Within PET-OMAD-S (machine-learned potential), Cs6OBr4 (R-3c) is found to have a volume of 41 Å3/atom.

Within DFT (LDA), Cu4InGa3O8 (C2/m) is found to have a Debye characteristic temperature from elastic data of 442.9 K.